Compound & System & Theory & Remark & Result \\
\hline
gaseous Mo(dmae)2⁺ & quartet, cation of: bis(2-dimethylaminoethoxo)molybdenum & ωB97X-D3(BJ) & - & Hirshfeld charge on Mo 0.67 e; Hirshfeld charge on each 2-dimethylaminoethoxo ligand 0.17 e; integrated spin density on the Mo atom (Hirshfeld partitioning) 2.62; Hirshfeld spin population on each 2-dimethylaminoethoxo ligand 0.19 \\
a 4-atom Rh cluster on TiN(111), with a full layer of NH in the places of the next N & lowest heaped or upright form & r²SCAN+rVV10 & an idealized termination & r_min(Rh-Rh) within the cluster 2.41 Å; minimum distance to surface N atoms 2.12 Å; Bader charge transfer from the cluster to the support (positive when the cluster loses electrons) 0.04 e; Hirshfeld-partitioned net spin moment on the supported cluster 0.0 μ_B; cluster–support adhesion energy, E_adh (gas-phase cluster fixed in the adsorbed geometry as reference, positive for binding) 3.14 eV \\
double S vacancy on adjacent sites of one atomic plane in an isolated puckered SnS monolayer & - & r²SCAN+rVV10 & the same atoms are lower as another defect; an unsure charge correction; such values missed their lab check & (+2/0) level relative to the valence band maximum 0.53 eV; (+2/0) level's depth below the conduction band minimum 1.34 eV; Fermi-level position of the +2/0 charge-state transition, with the vacuum level as zero -4.43 eV \\
vacuum-separated Hf0.5Zr0.5O2 (001) slab containing 6 cation planes and constructed from the tetragonal structure (space group P42/nmc) & indexed on a 3.6 × 3.6 × 5.2 Å cell, Hf and Zr in alternate planes, with 1 HF taken up on each face per 26 Å² cell & r²SCAN+rVV10 & not checked against measurements; the film left that phase as it relaxed, and what it became depends on the search & effective coordination number (ECN) in cation layer 1 from the surface, top and bottom averaged 6.2; effective coordination number (ECN) in cation layer 2 from the surface, top and bottom averaged 6.6; effective coordination number (ECN) in cation layer 3 from the surface, top and bottom averaged 6.7 \\
isolated TiO2(001) slab of 5 cation planes built from the α-PbO2-like Pbcn phase & indexed on a 4.5 × 5.5 × 4.9 Å cell, bare & HSE06 on r²SCAN+rVV10 geometries & this method missed its lab check; the k-mesh can miss a band edge & ionization energy from the bulk VBM averaged over both surfaces 8.03 eV \\
monomeric TMA on silicon(100)-(2×1) with one F atom on each dimer atom & coverage 0.85 per nm², intact & r²SCAN+rVV10 & at best metastable, as a reacted form is lower in r2SCAN+rVV10 & shortest adsorbate–surface Al–F distance 2.07 Å; largest Δd(Al-C) on adsorption 0.015 Å; largest Δd(C-H) on adsorption 0.010 Å \\
gas-phase reaction CdMe2 + HF → CdMeF + CH4 & - & transition-state theory on ωB97M(2)//PBE0-D3(BJ) & not checked against measurements; the barrier from the reactants' complex may be much higher & log10 of the rate per molecule in s⁻¹ at a co-reactant partial pressure of 100 Pa and 200 °C -0.4; log10 of the rate per molecule in s⁻¹ at a co-reactant partial pressure of 100 Pa and 300 °C 0.4; log10 of the rate per molecule in s⁻¹ at a co-reactant partial pressure of 100 Pa and 400 °C 1.0 \\
SiH2F2 on Si-terminated C54-TiSi2(111) & - & rev-vdW-DF2 & this method missed its lab check on binding energies; some starts fell apart, so it may be short-lived & ΔG of adsorption at 200 °C and a pressure of 10 Pa, harmonic adsorbate model 0.75 eV; ΔG of adsorption at 300 °C and a pressure of 10 Pa, harmonic adsorbate model 0.99 eV; ΔG of adsorption at 400 °C and a pressure of 10 Pa, harmonic adsorbate model 1.22 eV \\